I12 Pt1 Tb7 [R-3, No. 148] by r2SCAN+rVV10 → formation enthalpy -1.5 eV/atom
Ca1 Ge1 Ir1 [Pnma, No. 62] by r2SCAN → partial DOS of Ca 3d states at EF per eV and Ca atom 0.33, partial DOS of Ir 5d states at EF per eV and Ir atom 0.51, partial DOS of Ge 4s states at EF per eV and Ge atom 0.036, partial DOS of Ge 4p states at EF per eV and Ge atom 0.42